Computed values

Formula; Symmetry; Case; lab value; Functional; Remark; Result
tetragonal chromium molybdenum oxide Cr2MoO9; P4/mmm, no. 123; -; -; AM05; -; theoretical VBM–CBM gap 0.0 eV
tin magnesium zinc oxide Sn6MgZnO8; -; 2D sheet, in-plane ε_xx = ε_yy = +4%; -; WC; doubtful; ionization energy 4.7 eV
tetragonal potassium aluminum telluride KAlTe2; I4/mcm, no. 140; (001)-plane biaxial strain: +2%, cell clamped out of plane; -; DFT-PBEsol; without LO-TO splitting; ω_max(Γ) 334 1/cm
tetragonal calcium nickel rhenium selenide Ca3NiReSe7; I4mm, no. 107; -; -; DFT-PBE; -; electronic DOS in a window of about ±0.4 eV centered on the Fermi energy 0.567 states/eV per atom
trigonal Cs3Sb2Cl9; P-3m1, no. 164; keeping the Cs3Sb2Br9 lattice; unstrained Cs3Sb2Cl9 (α): band gap = 3.0 eV; HSE06@PBE; -; theoretical VBM–CBM gap 3.3 eV
monoclinic Mn2SiTeO7; Cm, no. 8; (001) plane strained biaxially by -0.8%; -; WC; -; maximum spin magnetic moment on a single atom 3.594 μB
orthorhombic AlB7P8; Imm2, no. 44; -; -; MACE-MPA-0 (machine-learned potential); doubtful: it includes the strain energy of another functional's geometry; enthalpy of formation 0.2 eV/atom
rhombohedral rubidium potassium tin oxide RbKSn2O3; R-3m, no. 166; (0001) plane strained biaxially by -1%; -; DFT-PBEsol; -; "strain energy per atom 1.759 meV per atom; mean in-plane normal stress in the tension-positive convention -1.108 GPa"
hexagonal VMoP2I2; P-6m2, no. 187; -; -; LDA+U; -; net spin moment 0.5 μB/atom
TlMnO3; R3c; -; -; DFT (LDA); -; net spin moment 0.7 μB/atom
trigonal ordered Ge0.375Si0.625; P3m1, no. 156; -; -; MACE-MPA-0 (machine-learned potential); -; V/N 22 Å³/atom
cubic Sn4C3Ge; P-43m, no. 215; -; -; DFT-r2SCAN; -; V/N 19 Å³/atom
trigonal GeZrTiO6; P3m1, no. 156; -; -; DFT-PBE; -; hole eff. mass (directional harmonic avg.) 0.959 m₀
langasite-type Ba3Ga3Si2NbO14; -; -; -; DFT-PBEsol; -; enthalpy of formation -2.7 eV/atom
trigonal ordered GaP0.5Sb0.5; P3m1, no. 156; keeping the In2PSb lattice; -; vdW-DF-C09; -; theoretical VBM–CBM gap 0.0 eV
orthorhombic cesium copper bromide CsCu2Br3; Cmcm, no. 63; uniaxial strain ∥ [010]: -1%; -; GLLB-SC; -; hole eff. mass (directional harmonic avg.) 1.558 m₀